[LDA] CdSiO3(100) [C2/m, #12], 13.5-Å-thick slab: IP = 7.41 eV
[PBE] Ti2HfCN2 [I4/mmm, #139]: mean atomic volume = 10.7 Å³ per atom
[PW91] ordered Mg0.5Zn0.5O [P4/mmm, #123]: mean atomic volume = 9.8 Å³ per atom
[PBE+D4] AlInP2 [P-4m2]: shear modulus (VRH average) = 38.37 GPa, E_Hill = 98.74 GPa, alloy formation enthalpy from the F-43m parent compounds InP and AlP = 12.56 meV atom⁻¹, Poisson's ratio ν_H in the Hill approximation = 0.287, isotropic aggregate V_P = 5.866 km s⁻¹, transverse sound velocity v_t of the polycrystalline aggregate = 3.207 km s⁻¹